Calculated properties

Within r²SCAN, the (103) facet of AgMg2AlS4 [I-4] is found to have a surface energy of 0.7 J/m².